Calculated properties

HSE06 hybrid DFT predicts that Na on Zn's site next to Na on Zn's site in wurtzite ZnO (P63mc) (in its lowest form at each charge) (remark: not checked against measurements) has a formation enthalpy change ΔHf of the defect (q = -1, EF = E_VBM) at -1.5% hydrostatic volumetric strain of 160 meV, a formation enthalpy change ΔHf of the defect (q = -1, EF = E_VBM) at +1.5% hydrostatic volumetric strain of -166 meV, a formation energy at -2% (001) biaxial strain relative to the unstrained crystal, charge state -1, Fermi level at the valence band maximum of 241 meV, a formation energy at +2% (001) biaxial strain relative to the unstrained crystal, charge state -1, Fermi level at the valence band maximum of -326 meV, a formation energy at -1% strain under [100] uniaxial stress relative to the unstrained crystal, charge state -1, energetically most favourable orientation, Fermi level at the valence band maximum of 20 meV and a formation energy at +1% strain under [100] uniaxial stress relative to the unstrained crystal, charge state -1, energetically most favourable orientation, Fermi level at the valence band maximum of -61 meV.

HSE06 hybrid DFT gives Cl_O-v_O in cubic Cu₂O (Pn-3m, no. 224) (charge-state-specific ground-state geometry) (remark: not checked against measurements) a formation enthalpy change ΔHf of the defect (q = -1, EF = E_VBM) at -1.5% hydrostatic volumetric strain of -118 meV, a formation enthalpy change ΔHf of the defect (q = -1, EF = E_VBM) at +1.5% hydrostatic volumetric strain of 92 meV, a change in defect formation energy at -2% biaxial strain in the (001) plane, most favorable orientation, charge state -1, Fermi level at the VBM of -149 meV, a change in defect formation energy at +2% biaxial strain in the (001) plane, most favorable orientation, charge state -1, Fermi level at the VBM of -80 meV, a formation energy at -1% strain under [110] uniaxial stress relative to the unstrained crystal, charge state -1, energetically most favourable orientation, Fermi level at the valence band maximum of -96 meV and a formation energy at +1% strain under [110] uniaxial stress relative to the unstrained crystal, charge state -1, energetically most favourable orientation, Fermi level at the valence band maximum of -62 meV.

HSE06 hybrid DFT gives N_O-Ta_Hf in ordered Hf₀.₅Zr₀.₅O₂ (Pc, no. 7) (ordered phase of the alloy, minimum-energy defect configuration at each q) (remark: not checked against measurements) a change in defect formation energy at -1.5% volumetric strain under hydrostatic deformation, charge state 0 of -37 meV, a change in defect formation energy at +1.5% volumetric strain under hydrostatic deformation, charge state 0 of 34 meV, a strain-induced shift in formation energy under -2% in-plane biaxial strain on (001), charge state q = 0 of -87 meV, a strain-induced shift in formation energy under +2% in-plane biaxial strain on (001), charge state q = 0 of 62 meV, a change in defect formation energy at -1% strain under uniaxial stress along [100], charge state 0 of -10 meV and a change in defect formation energy at +1% strain under uniaxial stress along [100], charge state 0 of 8 meV.

HSE06 hybrid DFT predicts that N_O-Zn_Sn in rutile SnO₂ (charge-state-specific ground-state geometry) (remark: not checked against measurements) has a formation enthalpy change ΔHf of the defect (q = +3, EF = E_VBM) at -1.5% hydrostatic volumetric strain of 157 meV, a formation enthalpy change ΔHf of the defect (q = +3, EF = E_VBM) at +1.5% hydrostatic volumetric strain of -179 meV, a formation energy at -2% (001) biaxial strain relative to the unstrained crystal, charge state +3, Fermi level at the valence band maximum of 216 meV, a formation energy at +2% (001) biaxial strain relative to the unstrained crystal, charge state +3, Fermi level at the valence band maximum of -389 meV, a formation energy at -1% strain under [100] uniaxial stress relative to the unstrained crystal, charge state +3, energetically most favourable orientation, Fermi level at the valence band maximum of 2 meV and a formation energy at +1% strain under [100] uniaxial stress relative to the unstrained crystal, charge state +3, energetically most favourable orientation, Fermi level at the valence band maximum of -59 meV.